{"compound": "cubic C", "space_group": "Fd-3m, no. 227", "system": "substitutional silver impurity (Ag_C)", "method": "r2SCAN", "remark": "the spin is unsure", "number of unpaired spins in charge state +2": 1, "number of unpaired spins in charge state 0": 3, "number of unpaired spins in charge state -1": 2, "number of unpaired spins in charge state -2": 1, "local magnetic moment on the Ag atom in charge state +2, within its PAW sphere [μ_B]": 0.21, "local magnetic moment on the Ag atom in charge state 0, within its PAW sphere [μ_B]": 0.68}
{"compound": "tetragonal Y₄Co₃Ga₁₆", "space_group": "P4/mmm, no. 123", "system": "r2SCAN-relaxed structure", "method": "PBEsol + Boltzmann transport with a constant relaxation time", "remark": "the same calculation in r2SCAN missed its lab check on Hall coefficients for a constant mean free path; so anisotropic that a polycrystal's value can lie far from the mean", "ordinary RH (B ∥ a, B → 0, 295 K) [×10⁻¹⁰ m³/C]": -10.7, "low-field ordinary Hall coefficient RH at 295 K for B ∥ c [×10⁻¹⁰ m³/C]": 2.52, "orientation-averaged normal Hall coefficient at 295 K (low field, negative for n-type conduction) [×10⁻¹⁰ m³/C]": -6.26}
{"compound": "W at the Σ19 (116)[1-10] STGB in bcc Mo", "system": "areal solute density 1/0.61 nm⁻²", "method": "r2SCAN", "remark": "only its sign was checked against measurements", "Rice-Wang change in cleavage work per impurity atom (negative when embrittling), impurity at its minimum-energy site on either cleaved surface [eV]": 0.00, "areal change in separation energy caused by the solute, for the most favorable site on either fracture surface [J m⁻²]": 0.00}
{"compound": "gas-phase reaction SeHPh → Se + C6H6", "method": "transition-state theory on ωB97M(2)//PBE0-D3(BJ)", "remark": "not checked against measurements; the program warned about an electronic state; the products need a change of spin", "log10 of the HPL rate constant k∞ in s⁻¹ at 200 °C": -8.9, "log10 of the HPL rate constant k∞ in s⁻¹ at 300 °C": -5.1, "log10 of the HPL rate constant k∞ in s⁻¹ at 400 °C": -2.5}